Computed values

Formula & Symmetry & System & Functional & Remark & Result \\
\hline
Ag3AlGa2S6 & P31c, #159 & +1.6% strain applied along the [11-20] axis & DFT (PBEsol) & - & computed bandgap energy 0.95 eV \\
LaCrCl2F4 & I4/mmm, #139 & magnetic ordering: ferromagnetic & r²SCAN+rVV10 & - & highest spin moment of any atom 2.531 μB \\
YAl2GaN4 & Cmmm & - & hybrid DFT (HSE06) & - & cell volume per atom 10.2 Å3/atom \\
AgZn2ScSe4 & Pm & - & vdW-DF-C09 & doubtful & m_h* (harmonic average over directions) 0.596 m0 \\
SrY2Cl8 & P4/mmm & - & vdW-DF-C09 & - & bulk modulus B 43 GPa \\
W2SeTe3 & Pm, #6 & under biaxial strain of +1.5% in the (001) plane & r²SCAN+D3(BJ) & - & density of states N(E) averaged over approximately E_F ± 0.2 eV 0.185 states/eV per atom; total energy per atom referenced to zero strain 6.410 meV per atom; average in-plane stress (tensile positive) 2.623 GPa \\
kesterite Cu2ZnSnS4 & - & under biaxial strain of +2.4% in the (110) plane & TPSSh & - & computed minimum direct energy gap 0.983 eV \\
ZrSiC2 & P6_3mc, #186 & - & DFT-LDA & - & m_h* (harmonic average over directions) 0.708 m0 \\
MgTl2HfTe4 & P4/nbm, #125 & - & DFT (r2SCAN) & - & cell volume per atom 34.1 Å3/atom \\
Bi3GaS3Te3 & Pm, #6 & under biaxial strain of +2.4% in the (001) plane & DFT (r2SCAN) & - & computed minimum direct energy gap 0.803 eV \\
BaMn2F6 & P-31m, #162 & collinear up-up-down state & B3PW91 & - & computed bandgap energy 4.99 eV \\
BaMg2Au2 & I4/mmm, #139 & - & vdW-DF3-opt2 & - & density of states N(E) averaged over approximately E_F ± 0.2 eV 0.464 states/eV per atom \\
Pb2GeSiP4 & I-4, #82 & - & hybrid DFT (HSE06) & - & computed minimum direct energy gap 0.756 eV \\
K2AlGaS4 & C2 & - & DFT (PBEsol) & - & cell volume per atom 29.9 Å3/atom \\
In4GaScAs6 & Pmm2, #25 & - & PET-OMAD-S (machine-learned potential) & - & cell volume per atom 27.2 Å3/atom \\
AgCuBrI & P3m1, #156 & - & WC & - & cell volume per atom 28.1 Å3/atom \\